DFT results

PdNi3B2 (Fmm2), (110) surface, 3.7 Å film by vdW-DF => electron work function 4.6 eV